Calculated properties

decomposition of adsorbed CH₂NH₂ to adsorbed CH₂ and adsorbed NH₂ on the Pt(111) surface by rev-vdW-DF2 => C-N distance in the transition state (breaking bond) 2.99 Å, magnitude of the transition state's imaginary frequency (rigid slab) 174 cm-1, net Bader charge on the adsorbate in the transition state -0.08 e, zero-point correction to the forward barrier -0.19 eV
reaction CHNH* → CH* + NH* on Al/Cu-terminated θ-CuAl₂(101) by rev-vdW-DF2 => C-N distance in the transition state (breaking bond) 2.10 Å, magnitude of the transition state's imaginary frequency (rigid slab) 323 cm-1, net Bader charge on the adsorbate in the transition state -2.43 e, zero-point correction to the forward barrier -0.11 eV
CH₂NH* → CH₂* + NH* on Al/Ru-terminated RuAl(110) by rev-vdW-DF2 => C-N distance in the transition state (breaking bond) 1.96 Å, magnitude of the transition state's imaginary frequency (rigid slab) 410 cm-1, net Bader charge on the adsorbate in the transition state -1.13 e, zero-point correction to the forward barrier -0.05 eV